Simulation summary

Formula	System	Method	Remark	Segregation energy from substitutional solution in the IrAl bulk (negative when the solute is bound) [eV]
Zn substituting for Ir at the Σ3 (112)[1-10] symmetric tilt grain boundary in CsCl-type IrAl	substituting on the most compressed Ir site, one solute atom per 0.88 nm²	DFT-r2SCAN	not checked against measurements	-0.06